With DFT (LDA), we obtain for the (110) surface plane of tetragonal Mn3Co5Ni2 (P4/mmm, tetragonal) (5.2 Å film) (remark: not the ground state) a work function φ of 4.62 eV.

Calculations on orthorhombic Cu9AlIn2 (Immm, orthorhombic) with DFT-r2SCAN yield a near-Fermi-level density of states (DOS, window half-width ≈ 0.4 eV) of 0.254 states/eV per atom and a mixing enthalpy with respect to Fm-3m Cu3Al and Fm-3m Cu3In of -0.717 meV per atom.